[DFT-r2SCAN] K2TaNbO6 [Cm]: net magnetization = 0.00 μB per atom
[r2SCAN+rVV10] InGa3S5 [R32], (11-20) slab (remark: may be polar): surface energy = 0.35 J m-2
[DFT-HSE06] Zr2GeO6 [P2/c]: calculated band gap = 5.43 eV
[DFT-r2SCAN] MgHfTaN3 [R3m]: incompressibility = 229 GPa